{"compound": "amorphous In-Ga oxide (In:Ga = 3:1)", "system": "O atom (of a hydroxyl; neighbours In at 2.15 Å (which has 3 O), In at 2.20 Å (6 O); H at 1.028 Å; 1.03 Å from the defect) at interstitial H (charge -1; as a hydroxyl; nearest metals In at 2.6 Å, In at 2.6 Å, In at 2.9 Å, In at 3.2 Å and In at 3.5 Å)", "method": "r²SCAN", "remark": "such values missed their lab check; a learned potential made the glass; metals trap two of the electrons, and in HSE06 such forms are almost never as stable as charge +1", "¹⁷O NMR quadrupolar coupling parameter C_Q [MHz]": 6.31, "quadrupolar asymmetry parameter η_Q": 0.17}
{"compound": "amorphous Ga2O3", "system": "O atom (bonded to 3 Ga; 2.61 Å from the defect) at an O vacancy with one H 2.9 Å away (charge -1; as H on metal; the missing O was bonded to 3 Ga; the metals nearest to the vacant site are Ga at 1.3 Å, Ga at 1.6 Å, Ga at 2.6 Å, Ga at 3.5 Å and Ga at 3.5 Å)", "method": "LAK on r2SCAN geometries", "remark": "such values missed their lab check; a learned potential made the glass; metals trap two of the electrons", "¹⁷O NMR quadrupolar coupling parameter C_Q [MHz]": 6.01}
{"compound": "amorphous In-Ga oxide (In:Ga = 1:2)", "system": "O atom (bonded to 4 Ga; 3.25 Å from the defect) at an O vacancy holding one H (charge +1; as H on metal; the missing O was bonded to 1 In and 2 Ga; nearest metals Ga at 1.9 Å, In at 2.2 Å, Ga at 2.3 Å, Ga at 3.1 Å and Ga at 3.7 Å)", "method": "HSE06 on r2SCAN geometries", "remark": "such values missed their lab check; a learned potential made the glass", "¹⁷O NMR quadrupolar coupling parameter C_Q [MHz]": 2.87}
{"compound": "amorphous In-Ga-Zn-O (In:Ga:Zn = 5:1:3)", "system": "O atom (bonded to 2 In and 2 Zn; 2.97 Å from the defect) at interstitial H (charge +1; as a hydroxyl; nearest metals In at 2.5 Å, In at 2.6 Å, Zn at 2.6 Å, In at 2.7 Å and Zn at 2.7 Å)", "method": "LAK on r2SCAN geometries", "remark": "such values missed their lab check; a learned potential made the glass", "¹⁷O NMR quadrupolar coupling parameter C_Q [MHz]": 2.68}